Co1 Hf1 Mn1 Sn1 (F-43m), cell parameters taken from TiMnCoSn; PET-OMat-S (machine-learned potential); bulk modulus: 237 GPa
ordered Al<sub>2</sub>Sn<sub>0.5</sub>Si<sub>0.5</sub>S (I-4); PET-OMat-S (machine-learned potential); bulk modulus: 56 GPa